Task: estimate the RPBE ΔSCF on r2SCAN+rVV10 geometries result for a surface Ir atom (bonded to 9 Ir, and to Xe of the adsorbate; 1.2 Å below the adsorbate-free surface's top heavy atom) beside reacted XeF2 (split into Xe (on Ir) and 2 × F (on Ir)) on Ir(111)-(2×2) with 0.25 ML of O in fcc sites (adsorbate coverage of 0.98 per nm²) (remark: its lab check passed, but had no case like this; other products may be lower).
Answer: Ir 4f7/2 core-level binding energy relative to E_F (calibrated against one experimental peak) 60.22 eV and Ir 4f7/2 relative binding energy (substrate line set to zero) -0.59 eV